r2SCAN+rVV10 with HSE06 band edges run on greenockite (cadmium sulphide), interstitial Si atom (Si_{i}) (remark: a lower state may be missing; a charge may not be stable) finished: (+1/0) level's depth below the conduction band minimum = 0.49 eV
PBEsol (partly with r2SCAN force constants) + T-matrix run on hexagonal indium nitride, Ta substitutional on In (TaIn), charge +2 (remark: not checked against measurements; the defect's scattering is probably a little low; a charged defect's resonance can depend on the cell's size; from a small supercell, whose images affect the defect strongly; the host's gap nearly or wholly closes in this functional) finished: first (lowest) phonon-scattering resonance frequency, from phase shifts, whether sharp or broad = 5.5 THz
r2SCAN run on ZnS (zinc sulphide) [F-43m, No. 216], in tension along [100], other stresses relaxed finished: true stress σ at a tensile strain of 15% = 11.4 GPa, true stress σ at a tensile strain of 17.5% = 13.6 GPa, true stress σ at a tensile strain of 20% = 15.8 GPa, true stress σ at a tensile strain of 22.5% = 18.0 GPa, true stress σ at a tensile strain of 25% = 20.1 GPa, true stress σ at a tensile strain of 27.5% = 22.1 GPa
r2SCAN run on amorphous oxide with a metal composition of In:Ga:Zn = 5:1:6, O atom (bonded to 1 In and 3 Zn; 3.21 Å from the defect) at an O vacancy holding one H (charge -1; as H on metal; the missing O was bonded to 1 In and 2 Zn; nearest metals Zn at 1.9 Å, Zn at 2.0 Å, In at 2.4 Å, In at 2.7 Å and Zn at 2.8 Å) (remark: not checked against measurements; a learned potential made the glass; metals trap two of the electrons, and in HSE06 such forms are almost never as stable as charge +1; without the cell's charged background, about 0.2 eV higher per unit of positive charge; with the core hole its sign may differ) finished: O 1s binding energy shift without final-state effects, relative to the O average in the defect-free film = -0.09 eV, initial-state contribution to the O 1s binding energy shift, referenced to the same atom with no defect present = 0.13 eV
r2SCAN run on a-GaZnO (Ga:Zn = 1:2), Zn atom (bonded to 4 O; 3.93 Å from the defect) at an O vacancy holding one H (charge +1; as H on metal; the missing O was bonded to 1 Ga and 2 Zn; nearest metals Ga at 1.7 Å, Zn at 1.9 Å, Zn at 3.3 Å, Zn at 3.3 Å and Ga at 3.3 Å) (remark: not checked against measurements; a learned potential made the glass; without the cell's charged background, about 0.2 eV higher per unit of positive charge; with the core hole its sign may differ) finished: Zn 1s binding energy shift without final-state effects, relative to the Zn average in the defect-free film = 0.28 eV, initial-state contribution to the Zn 1s binding energy shift, referenced to the same atom with no defect present = 0.61 eV
r2SCAN run on Al3Ru2 [I4/mmm, No. 139], vanadium substitutional on Al, the lowest of the inequivalent sites (remark: not checked against measurements) finished: solution energy of V relative to bulk V and bulk Al = 0.35 eV
HSE06 run on HfZrO4 [Pc], C on O's site next to La on Zr's site, polar orthorhombic phase, Hf and Zr in alternate (001) planes, charge 0, spin 1/2, on the O site with 1 Hf and 2 Zr at a mean 2.11 Å, about C1 symmetry, nucleus: Zr with 7 O at 2.00 to 2.45 Å and 1 C at 2.18 Å, 2.18 Å from the atom with the most spin finished: ⁹¹Zr nuclear quadrupole coupling constant (NQCC) = 75.7 MHz, asymmetry parameter η = 0.57, spin-up minus spin-down electron count in the atom's Voronoi cell = 0.012 electrons, s-projected spin magnetization within the atom's PAW sphere = 0.002 electrons, p-orbital spin population in the atom's PAW sphere = 0.002 electrons, d contribution to the site's PAW-sphere spin magnetisation = 0.005 electrons
rev-vdW-DF2 run on Co(tmeda)Cl2 adsorbed on Si-terminated CoSi2(111) precovered with 5.4 CH3 per nm², 1.49 nm² cell, tmeda: tetramethylethylenediamine (remark: this method missed its lab check on clean surfaces; the surface itself rearranges) finished: ΔE_ads (negative for stable adsorption) = -2.10 eV
rev-vdW-DF2 run on the reaction SiCl* → Cl* + Si* on Si-terminated tetragonal WSi2(112) precovered with 14.5 Si per nm², 1.24 nm² cell (remark: this method missed its lab check on clean surfaces' barriers; the surface itself rearranges; the search may have missed a lower arrangement of the layer) finished: reverse activation energy relative to the separately adsorbed products = 1.05 eV, difference in gas-referenced transition-state energy between the covered and clean surfaces (covered − clean) = 0.14 eV
r2SCAN run on 4H-SiC [P63mc], B on C's site next to Mg on Si's site, on the hexagonal site of Si and the quasi-cubic site of C, net spin 2 μB at charge +1 and 1 μB at charge 0, in a metastable form at charge +1 (remark: one charge is never the lowest (negative U)) finished: configuration coordinate displacement ΔQ for the +1/0 transition = 0.58 amu^½ Å, ΔR_max between charge states +1 and 0 = 0.04 Å
optB86b-vdW on r2SCAN geometries run on Os (osmium) [P6_3/mmc, No. 194], vacancy-mediated Y diffusion, on Os's site, paired with a vacancy of Os (remark: the same calculation in r2SCAN missed its lab check on differences between solutes) finished: Q with thermal equilibrium vacancies = 5.38 eV, extrinsic diffusion activation energy (fixed vacancy concentration) = 2.08 eV
r2SCAN ΔSCF on r2SCAN+rVV10 geometries run on structurally distorted (100)-oriented cubic TaN with a bare surface, C atom (bonded to H and 2 C; one of 2 alike) of intact adsorbed CoCp2, coverage 0.65 per nm² (remark: its lab check passed, but had no case like this; the thin slab distorts; the surface is metastable, as it has a lower form; partly dissociated, with a bond stretched by over 18%; the slab is probably too thin, so it may be 0.4 eV off) finished: C 1s binding energy (referenced to the Fermi level, calibrated to one measured line) = 284.53 eV
rev-vdW-DF2 run on Ru(acac)2(CO)2 adsorbed on Ru(10-15) precovered with 5.9 Al per nm², 1.69 nm² cell, acac: acetylacetonate finished: net charge of the adsorbed species by Bader analysis = -3.96 e, work function shift upon adsorption = -0.86 eV, wavenumber of the stiffest harmonic adsorbate mode = 3102 cm^-1
B2GP-PLYP-D3(BJ)//ωB97X-D3(BJ) run on gaseous BCl2(NC4H8), name: dichloro(pyrrolidino)borane (remark: not checked against measurements) finished: adiabatic ionization energy (AIE) = 8.85 eV
r2SCAN run on Al diffusion along the Σ9 (221)[1-10] symmetric tilt grain boundary in fcc Cu (remark: this method missed its lab check) finished: energy of substitutional Al above the most favourable Al configuration there = 0.00 eV, energy of the Al–vacancy complex on Cu sites above the most stable Al configuration there = 0.51 eV, energy difference between the Al interstitial or interstitialcy and the most stable state of Al there = 0.95 eV
HSE06 on r2SCAN geometries run on InAlP2 (P-4m2) with C on 12.5% of the Al sites (1.4×10²¹ cm⁻³), ordered alloy, periodic array of neutral dopants, at the undoped r2SCAN lattice, site symmetry m, no spin-orbit coupling (remark: not checked against measurements; another form is close in energy, and other methods may prefer it) finished: net magnetic moment per dopant = 1 Bohr magnetons, C magnetic moment = 0.34 Bohr magnetons, magnetic moment on the neighbours of C = 0.04 Bohr magnetons
optB88-vdW//rev-vdW-DF2 run on HCN adsorbed on Al-terminated Ni2Al3(10-11) (remark: the same calculation in rev-vdW-DF2 missed its lab check) finished: ΔE_ads (negative for stable adsorption) = -2.54 eV, formation energy relative to CH4(g), NH3(g) and H2(g) = 0.56 eV
r2SCAN run on titanium at the Σ9 (114)[1-10] symmetric tilt grain boundary in bcc tungsten, one solute atom per 0.85 nm² (remark: this method missed its lab check) finished: segregation energy at the most stable site, relative to a substitutional site in bulk W (negative = favorable segregation) = -0.48 eV
RPBE//rev-vdW-DF2 run on the reaction SiH3N(CH3)2* → N(CH3)2* + SiH3* on Si-terminated tetragonal MoSi2(112) precovered with 8.1 CO per nm², 1.24 nm² cell (remark: the surface itself rearranges; the layer rearranges into a lower form than its reference; the layer has a lower arrangement that the search missed; counts from the reactant's rearranged layer; the top may be too high, as its layer is in a higher form than the reactant's; may include a further rebuilding of the surface; the reactant is unbound in this method, so this means little) finished: reaction barrier measured from the adsorbed reactant = 3.63 eV
r2SCAN ΔSCF on HSE06 geometries run on slab of Al0.25Ga0.75N with SiO2-covered polar faces, N atom (bonded to 1 Al at 1.81 Å and 3 Ga at 1.92 to 2.02 Å; 2.0 Å from the defect's centre; 1.5 Å into the Al0.25Ga0.75N from the interface at the metal face (0001) of Al0.25Ga0.75N) at a Ga dangling bond (backed by three N) (charge 0; spin moment 1 μB; 0.5 Å into the Al0.25Ga0.75N from the interface at the metal face (0001) of Al0.25Ga0.75N) in a stack (remark: atoms' shifts narrowly missed their lab check; one small model of the interface; the mean of any spin-split line) finished: ΔE_B(N 1s) with respect to the mean E_B inside the Al0.25Ga0.75N without the defect = -0.33 eV
RPBE//r2SCAN+rVV10 run on Si(100)-(2×1):F with one F on each dimer atom, etch step F(g) → F (on its neighbour Si), with the surface's Si-Si parted (the first reaction of F• near the Si-Si back bond of (*Ge)(*Si)SiF2; once the site has reacted with 1 F2; Ge in place of one of the site's Si neighbours), 1.18 nm² cell (remark: not checked against measurements) finished: E(product) − E(separated reactants) = -2.81 eV
r2SCAN+rVV10//rev-vdW-DF2 run on HF adsorbate on Al-terminated Al3Ti(110) bearing 15.0 F atoms nm⁻², 1.4 nm² cell (remark: the same calculation in rev-vdW-DF2 missed its lab check on clean surfaces; the surface itself rearranges; the layer rearranges into a lower form than its reference; may include a further rebuilding of the surface) finished: ΔE_ads (negative for stable adsorption) = -0.26 eV, E_ads − E_ads(clean surface), positive if weaker = 0.01 eV
r2SCAN run on Cu substituting for Si at the Σ5 (310)[001] symmetric tilt grain boundary in fluorite NiSi2, one solute atom per 0.92 nm² (remark: not checked against measurements; may depend strongly on the coverage; the fracture surfaces are metastable; the cut leaves faces that lie above the crystal's plain ones) finished: ΔW_sep per solute atom (Rice-Wang), as-cleaved solute site, negative for embrittlement = 0.90 eV, Δ(2γ_int), solute left at its as-cleaved site = 0.16 J/m², surface segregation energy from a substitutional site in bulk NiSi2, solute left at its as-cleaved site (negative if bound) = 1.30 eV
r2SCAN with HSE06 band edges run on tetragonal BTO [P4mm, No. 99], Pt substitutional on Ti (PtTi), in the growth that favours it most, with chemical potentials relative to the elements of -0.12 eV for Pt and -8.43 eV for Ti (remark: the perfect host is probably unstable at 0 K; not checked against measurements) finished: defect formation energy at the valence band maximum (q = +2) = -1.52 eV, defect formation energy at the valence band maximum (q = +1) = -0.74 eV, defect formation energy at the valence band maximum (q = 0) = 0.16 eV, defect formation energy at the valence band maximum (q = -1) = 2.71 eV, defect formation energy at the valence band maximum (q = -2) = 5.46 eV, ΔH_f (E_F = E_VBM + E_g/2) = 0.16 eV